First-principles data

[DFT-HSE06] 3C-SiC [F-43m, #216], Mg_i, net charge +2 e: on-site force constant of Mg (in any direction) = 30.3 eV/Å²
[DFT-r2SCAN] AlAs, Mg_Al, net charge -1 e: on-site force constant of Mg (in any direction) = 7.2 eV/Å²